(110)-oriented ordered In0.5Al0.5Se surface (P-1), 14.1 Å film | r²SCAN (remark: doubtful: it includes the strain energy of another functional's geometry) | surface energy γ 0.35 J m-2
(100)-oriented Rh2Sb surface (Pnma), 11.4 Å film | N12 (remark: doubtful: it includes the strain energy of another functional's geometry) | surface energy γ 1.52 J m-2
(10-11)-oriented Rh3Sn4 surface (R-3m), 3.5 Å film | HSE06 (remark: doubtful: it includes the strain energy of another functional's geometry) | surface energy γ 0.96 J m-2
(100)-oriented ordered GaP0.8Sb0.2 surface (I-4), 13.2 Å film | PBEsol | surface energy γ 1.03 J m-2
(101)-oriented YScAg4 surface (P4/mmm), 10.0 Å film | vdW-DF3-opt2 (remark: doubtful: it includes the strain energy of another functional's geometry) | surface energy γ 1.53 J m-2
SrHgSn (P63mc), (11-20) surface, 7.4 Å film | HSE03 (remark: doubtful: it includes the strain energy of another functional's geometry) | surface energy γ 0.65 J m-2
(10-10)-oriented ZrAgAl surface (P-62m), 17.6 Å film | PET-OMAD-S (machine-learned potential) | surface energy γ 1.84 J m-2
(010)-oriented Hf6CoPd2 surface (Amm2), 20.6 Å film | BEEF-vdW (remark: doubtful: it includes the strain energy of another functional's geometry) | surface energy γ 1.53 J m-2
Sc6MnAs2 (P-62m), (10-10) surface, 6.2 Å film | r2SCAN+rVV10 | surface energy γ 1.30 J m-2
Ni6SiS2 (I4mm), (100) surface, 5.2 Å film | SG4 (remark: doubtful: it includes the strain energy of another functional's geometry) | surface energy γ 1.65 J m-2
(11-20)-oriented Pt2Cu3Al2 surface (R3m), 4.1 Å film | LDA (remark: doubtful: it includes the strain energy of another functional's geometry) | surface energy γ 2.18 J m-2
(010)-oriented NaHgSe surface (C2/m), 13.4 Å film | PET-OMat-S (machine-learned potential) | surface energy γ 0.17 J m-2